W2C (P-31m), vacancy-mediated Os diffusion, on W's site, paired with a vacancy of W by DFT (r2SCAN) → Bader charge of Os in the lowest-energy configuration -0.01 e, local magnetic moment on Os in the most stable configuration 0 μB, relaxation volume Ω_rel of the lowest-energy state -5.0 Å³, closest Os-C contact in the lowest-energy structure 2.05 Å
MoN (Pnma), N-site Os by DFT (r2SCAN) → Bader charge on Os -0.72 e, magnetic moment on the Os atom 0 μB, relaxation volume ΔV_rel 15.8 Å³, minimum Os-Mo distance 2.31 Å, minimum Os-N distance 2.87 Å
RuAl (Pm-3m), Os on Ru's site by DFT (r2SCAN) → Bader charge on Os -2.65 e, magnetic moment on the Os atom 0 μB, relaxation volume ΔV_rel 0.4 Å³, minimum Os-Al distance 2.60 Å, minimum Os-Ru distance 2.97 Å
Ni3Si (Pm-3m), vacancy-mediated Os diffusion, on Ni's site, paired with a vacancy of Ni by DFT (r2SCAN) → Bader charge of Os in the lowest-energy configuration -0.91 e, local magnetic moment on Os in the most stable configuration 0.07 μB, relaxation volume Ω_rel of the lowest-energy state 2.4 Å³, closest Os-Si contact in the lowest-energy structure 2.47 Å, closest Os-Ni contact in the lowest-energy structure 2.51 Å
ZrN (Fm-3m), Os migration by the interstitial mechanism by DFT (r2SCAN) → Bader charge on Os at the saddle point -0.52 e, local magnetic moment on Os in the transition state 0 μB, transition-state relaxation volume 27.3 Å³, nearest osmium-nitrogen distance at the transition state 2.02 Å, nearest osmium-zirconium distance at the transition state 2.25 Å
Rh (Fm-3m), vacancy-mediated Os diffusion, on Rh's site, paired with a vacancy of Rh by DFT (r2SCAN) → Bader charge on Os at the saddle point 0.27 e, local magnetic moment on Os in the transition state 1.11 μB, transition-state relaxation volume -1.2 Å³, nearest osmium-rhodium distance at the transition state 2.44 Å